DFT results

Task: estimate the DFT-r2SCAN result for Zn4STe3 (space group C2/m).
Answer: calculated density 6.372 g/cm3, ⟨dNN⟩ 2.633 Å, lattice parameter a 13.36 Å, unit cell dimension b 3.937 Å, lattice parameter c 6.815 Å and interaxial angle β in the conventional cell 100.3 deg

Task: estimate the DFT-r2SCAN result for Sc2SbSe (space group R3m).
Answer: calculated density 5.170 g/cm3, ⟨dNN⟩ 2.848 Å, lattice parameter a 3.928 Å, lattice parameter c 20.95 Å and ⟨dNN⟩ (Se site, 6-fold coordination) 2.858 Å